Calculated properties

| Compound | Space group | Case | Functional | Remark | Nb–Nb distance for the most elongated Nb–Nb neighbor pair under 4.4% shear strain [angstrom] | Nb–Nb distance for the most elongated Nb–Nb neighbor pair under 5.2% shear strain [angstrom] | Nb–Nb distance for the most elongated Nb–Nb neighbor pair under 6.1% shear strain [angstrom] | Nb–Nb distance for the most elongated Nb–Nb neighbor pair under 7% shear strain [angstrom] | Nb–Nb distance for the most elongated Nb–Nb neighbor pair under 10.5% shear strain [angstrom] | Nb–Nb distance for the most elongated Nb–Nb neighbor pair under 14% shear strain [angstrom] |
|---|---|---|---|---|---|---|---|---|---|---|
| Nb | Im-3m | in shear on (001) along [100], other stresses relaxed | r2SCAN meta-GGA | the structure may change to another form before the highest stress | 2.903 | 2.912 | 2.920 | 2.929 | 2.966 | 3.004 |